crystal & symmetry & system & method & remark & mean absolute value of the on-site magnetic moments m$_i$ [Bohr magnetons] & max. abs. site magnetic moment [Bohr magnetons] \\
\hline
dicobalt silicide & Pnma & random distribution of Co on the Si sublattice, 19% of Si sites or 6.2 defects per 100 total sites, initial magnetic moments parallel & r²SCAN on PBEsol geometries & any ferromagnetism of this host is weak, and may not be real; this functional tends to overestimate metals' moments & 0.84 & 2.04 \\
Ru & P63/mmc & randomly placed Co atoms on Ru sites, 3.1 per 100 lattice sites, begun with parallel moments & r²SCAN on PBEsol geometries & this functional tends to overestimate metals' moments & 0.06 & 1.59 \\
trinickel aluminide & Pm$\bar{3}$m & site-exchange disorder, LRO parameter η = 0.49 (η = 1 perfectly ordered, η = 0 random), spins initialized parallel & LDA on PBEsol geometries & any ferromagnetism of this host is weak, and may not be real & 0.02 & 0.17 \\
cobalt & P6$_3$/mmc & randomly distributed N interstitials, defect-to-lattice-site ratio 12.0:100, initial spin moments aligned parallel & LDA on PBEsol geometries & - & 1.13 & 1.68 \\
Al3Ti & I4/mmm & randomly placed Ti atoms on Al sites, D022 structure, 6.2 per 100 lattice sites, or 8% of the Al sites, begun with parallel moments & LDA on PBEsol geometries & relaxed without spin & 0.00 & 0.00 \\